{"compound": "cubic NiP2", "space_group": "Pa-3", "system": "(100) surface, no spin", "method": "DFT-r2SCAN", "workfunction [eV]": 4.97}
{"compound": "Na₃ZnF₆", "space_group": "P2₁/c", "method": "DFT-HSE06", "calculated band gap [eV]": 1.28}
{"compound": "Al₂GeS", "space_group": "I4̄2d", "method": "rev-vdW-DF2", "net spin moment [μ_B/atom]": 0.00}
{"compound": "Fe3Al2Si4", "space_group": "Cmcm", "system": "(150) surface, no spin", "method": "DFT-r2SCAN", "workfunction [eV]": 4.76}
{"compound": "Sc5Ge2Sb2", "space_group": "Cmce", "method": "DFT-r2SCAN", "E_form [eV atom⁻¹]": -1.03}
{"compound": "FeB-type titanium monosilicide (210) surface", "method": "RPBE", "ΔE_ads of undissociated CO at the RPBE level [eV]": -0.95}
{"compound": "Ta₁₈AlGe₁₁ (311̄) surface", "space_group": "C2", "method": "DFT-r2SCAN", "surface energy σ [J/m^2]": 1.82}
{"compound": "GeSb₂Se₄ (112̄0) surface", "space_group": "R3m", "method": "r2SCAN+D4", "surface energy σ [J/m^2]": 0.43}
{"compound": "SrAlSiN₃", "space_group": "Cc", "method": "r2SCAN+U ΔSCF, scaled to measurement", "estimated energy of the first Ce³⁺ 4f–5d absorption band [eV]": 2.86}
{"compound": "Ba₄Hf₃S₁₀", "space_group": "I4/mmm", "method": "G0W0 with spin-orbit coupling", "calculated band gap [eV]": 1.77}
{"compound": "Ni3Sn", "space_group": "Pmmn", "system": "(121) surface, no spin", "method": "DFT-r2SCAN", "surface energy σ [J/m^2]": 1.75}
{"compound": "Ba₃SiS₅", "space_group": "Pnma", "method": "DFT-r2SCAN", "shear modulus G [GPa]": 23, "elastic modulus [GPa]": 58}
{"compound": "Ag₄TeS₅ (001) surface", "space_group": "I4/m", "method": "DFT-r2SCAN", "surface energy σ [J/m^2]": 0.34}
{"compound": "kesterite-type Cu₂ZnSiTe₄", "method": "r2SCAN+rVV10", "density [g/cm^3]": 5.78, "formation energy ΔE_cp relative to the most competing phases [meV per atom]": 8, "E_coh per atom [eV atom⁻¹]": 3.29, "observed": "Cu2ZnSiTe4 (stannite, I-42m): density = 5.77 g/cm³ (300 K, X-ray)"}
{"compound": "Ta₂ZnGa₂Al₃", "space_group": "P4̄m2", "method": "DFT-r2SCAN", "H adsorption energy (r2SCAN) [eV]": -0.79}
{"compound": "zincblende zinc(II) sulfide", "space_group": "F4̄3m", "method": "a search for surface states (r2SCAN+rVV10)", "calculated energy depth to which empty surface states extend into the bandgap [eV]": 0.00, "calculated extension of filled surface states into the gap from the valence band edge [eV]": 0.00, "calculated combined extension of occupied and unoccupied surface states into the gap [eV]": 0.00}
{"compound": "CuNiS2", "space_group": "R3m", "method": "r2SCAN+rVV10", "calculated band gap [eV]": 0.00}
{"compound": "Mn₆Fe₇", "space_group": "P1̄", "method": "DFT-r2SCAN", "density [g/cm^3]": 7.25, "formation energy ΔE_cp relative to the most competing phases [meV per atom]": 97, "E_coh per atom [eV atom⁻¹]": 3.91, "density of states at the Fermi energy [per eV per atom]": 0.75}
{"compound": "Y₂Cu₃Si", "space_group": "P2₁/m", "method": "DFT-r2SCAN", "charge-current spin polarization P_j (majority spin positive) [%]": 0.00, "minimum plasma frequency over all directions [eV]": 2.40, "largest principal value of the plasma frequency tensor [eV]": 3.97, "resistivity × mean free path (ρλ) [10⁻¹⁶ Ω m²]": 21.2, "(ρλ)_min (best transport axis) [10⁻¹⁶ Ω m²]": 14.0, "highest ρλ among the transport axes [10⁻¹⁶ Ω m²]": 35.5}
{"compound": "Sc₃Ga₅O₁₂", "space_group": "Cm", "method": "G0W0 from r2SCAN (with r2SCAN's spin-orbit coupling added)", "calculated minimum direct band gap (G0W0+SOC) [eV]": 5.54, "calculated E_g,dir − E_g (G0W0+SOC) [eV]": 0.00}
{"compound": "AgGa₇Si₈O₂₈", "space_group": "P1", "method": "DFT-r2SCAN", "net spin moment [μ_B/atom]": 0.00}
{"compound": "MgGa2GeN4", "space_group": "I-42m", "system": "neutral N vacancy, N-rich", "method": "DFT-r2SCAN", "formation enthalpy [eV]": 3.78}
{"compound": "Li3V6O16", "space_group": "Pm", "method": "DFT-r2SCAN", "density [g/cm^3]": 3.53, "formation energy ΔE_cp relative to the most competing phases [meV per atom]": 1, "E_coh per atom [eV atom⁻¹]": 5.67, "density of states at the Fermi energy [per eV per atom]": 0.04}
{"compound": "titanium(IV) carbonate", "space_group": "Pa3̄", "method": "DFT-HSE06", "calculated smallest direct gap [eV]": 3.88}
{"compound": "defect chalcopyrite HgIn2Te4", "space_group": "I-4", "system": "(110) surface", "method": "the study of adsorption in HSE06+D4 (starting from r2SCAN's structures)", "remark": "at this coverage", "HSE06+D4 adsorption energy of hydrogen [eV]": 0.71}
{"compound": "AgCu₂AsS₄", "space_group": "Pmn2₁", "method": "DFT-r2SCAN", "incompressibility [GPa]": 73}
{"compound": "RaSm₂Mo₄O₁₆", "space_group": "C2/c", "method": "DFT-HSE06", "E_form [eV atom⁻¹]": -2.54}
{"compound": "La₄NiMnTi₂O₁₂", "space_group": "P1̄", "system": "neutral Vac(Ti) center", "method": "r2SCAN+U", "M_tot(with vacancy) − M_tot(pristine) [μ_B]": 0.00}
{"compound": "Mg₃In₅", "space_group": "I4/mmm", "method": "DFT-r2SCAN", "shear modulus G [GPa]": 15, "elastic modulus [GPa]": 42}
{"compound": "Sc₃GeN₂", "space_group": "P6₃/mmc", "method": "DFT-r2SCAN", "E_form [eV atom⁻¹]": -1.70}
{"compound": "α-Ga₄GeO₈", "method": "r2SCAN+rVV10 for the defects, against the other code's G0W0 band edges", "p-type pinning energy E_pin(p) − E_VBM(G₀W₀) [eV]": 2.73}
{"compound": "WMoO₆", "space_group": "Amm2", "method": "DFT-r2SCAN", "E_form [eV atom⁻¹]": -2.18}